First-principles data

At the rigid-ion Morse (force field) level, O$_{6}$Sn$_{2}$Zr (space group P$\bar{3}$1m, #162) shows a bulk modulus of 223 GPa.
At the r2SCAN meta-GGA level, TiZn$_{7}$ (space group Fm$\bar{3}$m, #225) shows a bulk modulus of 98 GPa.
At the MACE-MPA-0 (machine-learned potential) level, ScAu2O4 (space group I41/a) shows a bulk modulus of 135 GPa.
At the MACE-MPA-0 (machine-learned potential) level, LiAgAl2Se4 (space group I-4) (on the lattice of LiAgGa2Se4) shows a bulk modulus of 39 GPa.
According to MACE-MPA-0 (machine-learned potential), Ba2Au2AsSb (space group P-6m2) has a bulk modulus of 48 GPa.
According to PET-OMat-S (machine-learned potential), Ni$_{2}$PtSi$_{4}$Ti (space group Pm, #6) has a bulk modulus of 148 GPa.
According to GFN1-xTB (tight binding), ordered PbS$_{0.25}$Se$_{0.5}$Te$_{0.25}$ (space group Cmme, #67) has a bulk modulus of 99 GPa.
At the r2SCAN meta-GGA level, AgAl$_{2}$FeRh$_{4}$ (space group P4/mmm, #123) shows a bulk modulus of 202 GPa.
According to r2SCAN meta-GGA, AsLa$_{4}$Te$_{7}$ (space group P$\bar{4}$m2, #115) has a bulk modulus of 58 GPa.
According to PET-OMat-S (machine-learned potential), CdIn$_{3}$Mg$_{4}$ (space group P4/mmm, #123) (remark: doubtful: it relaxed to a cell whose proportions differ from the given one's by over 8%) has a bulk modulus of 40 GPa.
According to r2SCAN meta-GGA, BaGa$_{5}$Ir$_{2}$ (space group Immm, #71) has a bulk modulus of 45 GPa.
According to SevenNet-0 (machine-learned potential), Ag$_{7}$Pb$_{3}$ (space group C2/m, #12) has a bulk modulus of 53 GPa.
According to MACE-MPA-0 (machine-learned potential), GaGdRh (space group P$\bar{6}$2m, #189) has a bulk modulus of 91 GPa.
According to PET-OMat-S (machine-learned potential), Eu$_{3}$MgPt$_{4}$ (space group P4/mmm, #123) has a bulk modulus of 80 GPa.
According to MACE-MPA-0 (machine-learned potential), GaIn$_{3}$O (space group Pm$\bar{3}$m, #221) (on the lattice of Y3GaO) has a bulk modulus of 33 GPa.
According to r2SCAN meta-GGA, RbV2S2O (space group P4/mmm) (on the lattice of CsV2S2O) has a bulk modulus of 48 GPa.